DFT results

Calculations on an isolated pair of neutral Mg and Re atoms (lowest electronic state found, classical scattering by the repulsive part of the potential, by centre-of-mass energy) with scalar-relativistic CCSD(T) (remark: not checked against measurements; less sure, as one determinant describes the pair poorly) yield a momentum-transfer cross section (at 100 eV) of 3.83 Å². Calculations on a neutral Zn atom interacting with a neutral As atom in vacuum (lowest electronic state found, classical scattering by the repulsive part of the potential, by centre-of-mass energy) with scalar-relativistic PBE0 (remark: not checked against measurements) yield a momentum-transfer cross section (at 100 eV) of 3.67 Å², a momentum-transfer cross section (at 300 eV) of 2.33 Å², a momentum-transfer cross section (at 1000 eV) of 1.30 Å² and a momentum-transfer cross section (at 3000 eV) of 0.662 Å². With scalar-relativistic CCSD(T), we obtain for a neutral C atom interacting with a neutral Tc atom in vacuum (lowest electronic state found, classical scattering by the repulsive part of the potential, by centre-of-mass energy) (remark: not checked against measurements) a momentum-transfer cross section (at 100 eV) of 2.36 Å², a momentum-transfer cross section (at 300 eV) of 1.44 Å², a momentum-transfer cross section (at 1000 eV) of 0.682 Å² and a momentum-transfer cross section (at 3000 eV) of 0.300 Å². With scalar-relativistic PBE0, we obtain for an isolated pair of neutral O and As atoms (lowest electronic state found, classical scattering by the repulsive part of the potential, by centre-of-mass energy) (remark: not checked against measurements) a momentum-transfer cross section (at 100 eV) of 2.46 Å², a momentum-transfer cross section (at 300 eV) of 1.46 Å², a momentum-transfer cross section (at 1000 eV) of 0.679 Å² and a momentum-transfer cross section (at 3000 eV) of 0.304 Å². Calculations on a free pair of neutral platinum atoms (lowest electronic state found, classical scattering by the repulsive part of the potential, by centre-of-mass energy) with scalar-relativistic CCSD(T) (remark: not checked against measurements) yield a momentum-transfer cross section (at 100 eV) of 5.58 Å² and a momentum-transfer cross section (at 300 eV) of 3.77 Å². With scalar-relativistic CCSD(T), we obtain for an isolated pair of neutral Be and Fe atoms (lowest electronic state found, classical scattering by the repulsive part of the potential, by centre-of-mass energy) (remark: not checked against measurements; less sure, as one determinant describes the pair poorly) a momentum-transfer cross section (at 100 eV) of 1.64 Å², a momentum-transfer cross section (at 300 eV) of 0.881 Å², a momentum-transfer cross section (at 1000 eV) of 0.366 Å² and a momentum-transfer cross section (at 3000 eV) of 0.145 Å². With scalar-relativistic ωB97M-V, we obtain for a neutral Ni atom interacting with a neutral Mo atom in vacuum (lowest electronic state found, classical scattering by the repulsive part of the potential, by centre-of-mass energy) (remark: not checked against measurements) a momentum-transfer cross section (at 100 eV) of 3.70 Å², a momentum-transfer cross section (at 300 eV) of 2.38 Å², a momentum-transfer cross section (at 1000 eV) of 1.37 Å² and a momentum-transfer cross section (at 3000 eV) of 0.737 Å². Calculations on a neutral Ti atom interacting with a neutral Tl atom in vacuum (lowest electronic state found, classical scattering by the repulsive part of the potential, by centre-of-mass energy) with scalar-relativistic CCSD(T) (remark: not checked against measurements) yield a momentum-transfer cross section (at 100 eV) of 4.84 Å². With scalar-relativistic CCSD(T), we obtain for a neutral H atom interacting with a neutral Ti atom in vacuum (lowest electronic state found, classical scattering by the repulsive part of the potential, by centre-of-mass energy) (remark: not checked against measurements; less sure, as one determinant describes the pair poorly) a momentum-transfer cross section (at 100 eV) of 0.797 Å², a momentum-transfer cross section (at 300 eV) of 0.355 Å², a momentum-transfer cross section (at 1000 eV) of 0.110 Å² and a momentum-transfer cross section (at 3000 eV) of 0.0296 Å². Calculations on a neutral O atom interacting with a neutral P atom in vacuum (lowest electronic state found, classical scattering by the repulsive part of the potential, by centre-of-mass energy) with scalar-relativistic CCSD(T) (remark: not checked against measurements) yield a momentum-transfer cross section (at 100 eV) of 2.02 Å², a momentum-transfer cross section (at 300 eV) of 1.13 Å², a momentum-transfer cross section (at 1000 eV) of 0.464 Å² and a momentum-transfer cross section (at 3000 eV) of 0.184 Å². With scalar-relativistic ωB97M-V, we obtain for a neutral Li atom interacting with a neutral Pd atom in vacuum (lowest electronic state found, classical scattering by the repulsive part of the potential, by centre-of-mass energy) (remark: not checked against measurements) a momentum-transfer cross section (at 100 eV) of 1.92 Å², a momentum-transfer cross section (at 300 eV) of 1.02 Å², a momentum-transfer cross section (at 1000 eV) of 0.449 Å² and a momentum-transfer cross section (at 3000 eV) of 0.179 Å². With scalar-relativistic LDA, we obtain for a neutral H atom interacting with a neutral Mn atom in vacuum (lowest electronic state found, classical scattering by the repulsive part of the potential, by centre-of-mass energy) (remark: not checked against measurements) a momentum-transfer cross section (at 100 eV) of 0.763 Å², a momentum-transfer cross section (at 300 eV) of 0.352 Å², a momentum-transfer cross section (at 1000 eV) of 0.119 Å² and a momentum-transfer cross section (at 3000 eV) of 0.0335 Å².